First-principles data

ordered Hf₀.₈Zr₀.₂Se₂ in No. 12, two-dimensional structure, 1-layer | r2SCAN+D3(BJ) | conduction band minimum below the vacuum level 5.0 eV